Computed values

Calculations on trigonal Mg₄CdZnO₆ in P-3m1, no. 164 ([11-20] axis strained uniaxially by +1%) with DFT (PBEsol) yield an a-axis length of 3.040 angstrom, a unit-cell parameter c of 14.99 angstrom, a mass density of 5.102 g/cc, a ⟨dNN⟩ of 2.125 angstrom, a minimum first-shell distance around O of 2.094 angstrom and a first-shell O bond distance (max.) of 2.329 angstrom.
Calculations on rhombohedral ScBi₂AlO₆ in R3, no. 146 (+2% biaxial strain parallel to (0001)) with DFT (PBE) yield an a-axis length of 5.717 angstrom, a mass density of 7.375 g/cc, a ⟨dNN⟩ of 2.046 angstrom, a minimum first-shell distance around O of 1.934 angstrom and a first-shell O bond distance (max.) of 2.060 angstrom.
With DFT (PBE), we obtain for trigonal VMoC in P3m1, no. 156 (+0.5% biaxial strain parallel to (11-20)) an a-axis length of 2.992 angstrom, a unit-cell parameter c of 4.599 angstrom, a mass density of 7.430 g/cc, a ⟨dNN⟩ of 2.057 angstrom, a minimum first-shell distance around V of 2.029 angstrom and a first-shell V bond distance (max.) of 2.036 angstrom.
With DFT (PBE), we obtain for O3-LiCoO₂ (+2% biaxial strain parallel to (0001)) an a-axis length of 2.905 angstrom, a unit-cell parameter c of 13.84 angstrom, a mass density of 4.820 g/cc, a ⟨dNN⟩ of 1.995 angstrom, a minimum first-shell distance around O of 1.949 angstrom and a first-shell O bond distance (max.) of 2.130 angstrom. Experiment gives unstrained LiCoO2 (layered rhombohedral, R-3m) a = 2.817, c = 14.045 Å. Experiment gives unstrained LiCoO2 (α-NaFeO2 type, R-3m) a density of 5.16 g/cm³.